When the ionizing collision of an electron with a free ZnHCl molecule producing ZnH + Cl⁺ + 2e is calculated with PBE0-D3(BJ)//ωB97X-D3(BJ) (remark: not checked against measurements), the thermochemical threshold energy at 0 K is 17.53 eV. When dissociative electron ionisation of an isolated TaCl₃Br₂ molecule into TaCl₃Br⁺, atomic bromine and 2 outgoing electrons is calculated with B2GP-PLYP-D3(BJ)//ωB97X-D3(BJ) (remark: not checked against measurements), the thermochemical threshold energy at 0 K is 10.04 eV. We ran ωB97M-V//ωB97X-D3(BJ) on the gas-phase ion-pair formation e⁻ + InClI2 → InClI⁺ + I⁻ + e⁻ (remark: not checked against measurements) and found that its thermochemical threshold energy at 0 K is 7.31 eV. We ran r²SCAN-D4//ωB97X-D3(BJ) on the gas-phase dissociative ionization e⁻ + SiMe2(OH) → SiMe2⁺ + OH + 2 e⁻ (remark: not checked against measurements) and found that its thermochemical threshold energy at 0 K is 11.99 eV. We ran ωB97M-V//ωB97X-D3(BJ) on the gas-phase ion-pair formation e⁻ + IrCp(C2Me2)(CO) → IrCp(C2Me2)⁻ + CO⁺ + e⁻ (C2Me2: 2-butyne) (remark: not checked against measurements) and found that its thermochemical threshold energy at 0 K is 15.19 eV. We ran PBE0-D3(BJ)//ωB97X-D3(BJ) on the gas-phase dissociative electron attachment e⁻ + SbPhCl2 → SbPhCl + Cl⁻ (remark: not checked against measurements) and found that its thermochemical threshold energy at 0 K is -0.16 eV. When electron-induced dipolar dissociation (DD) of an isolated LaBr molecule into La⁺ and Br⁻ is calculated with PBE0-D3(BJ)//ωB97X-D3(BJ) (remark: not checked against measurements; a ground state's spin is unsure; an atom's spin-orbit lowering may be too small), the thermochemical threshold energy at 0 K is 6.70 eV. When the gas-phase ion-pair formation e⁻ + Nb(NtBu)(OH)3 → Nb(OH)3⁻ + NtBu⁺ (rearranged) + e⁻ is calculated with B2GP-PLYP-D3(BJ)//ωB97X-D3(BJ) (remark: not checked against measurements; spin-contaminated), the thermochemical threshold energy at 0 K is 11.75 eV. When the gas-phase dissociative electron attachment e⁻ + SeH(iPr) → Se(iPr)⁻ + H is calculated with PBE0-D3(BJ)//ωB97X-D3(BJ) (remark: not checked against measurements), the thermochemical threshold energy at 0 K is 1.35 eV. When the ionizing collision of an electron with a free TiCl₃(NSi₂H₆) molecule producing TiCl₂(NSi₂H₆) + Cl⁺ + 2e is calculated with B2GP-PLYP-D3(BJ)//ωB97X-D3(BJ) (remark: not checked against measurements), the thermochemical threshold energy at 0 K is 17.14 eV. We ran PBE0-D3(BJ)//ωB97X-D3(BJ) on the gas-phase dissociative ionization e⁻ + FeCpH(CO) → FeCp(CO) + H⁺ + 2 e⁻ (remark: not checked against measurements) and found that its thermochemical threshold energy at 0 K is 15.73 eV. We ran CCSD(T)//ωB97X-D3(BJ) on the gas-phase electron-impact dissociative ionization LaF + e⁻ → La⁺ + F + 2e⁻ (remark: not checked against measurements; an atom's spin-orbit lowering may be too small) and found that its thermochemical threshold energy at 0 K is 12.29 eV. We ran PBE0-D3(BJ)//ωB97X-D3(BJ) on the gas-phase dissociative ionization e⁻ + HfF(NMe2)2 → Hf(NMe2)2 + F⁺ + 2 e⁻ (remark: not checked against measurements) and found that its thermochemical threshold energy at 0 K is 24.17 eV. When the gas-phase dissociative ionization e⁻ + Al(NEtMe)2 → Al(NEtMe)⁺ + NEtMe + 2 e⁻ is calculated with PBE0-D3(BJ)//ωB97X-D3(BJ) (remark: not checked against measurements), the thermochemical threshold energy at 0 K is 9.55 eV. When the dissociative attachment process e + GeF₃Cl → Cl⁻ + GeF₃ in the gas phase is calculated with PBE0-D3(BJ)//ωB97X-D3(BJ) (remark: not checked against measurements), the thermochemical threshold energy at 0 K is 0.41 eV. We ran ωB97M-V//ωB97X-D3(BJ) on the gas-phase dissociative ionization e⁻ + SnH(OMe) → SnH⁺ + OCH3 + 2 e⁻ (remark: not checked against measurements) and found that its thermochemical threshold energy at 0 K is 10.48 eV.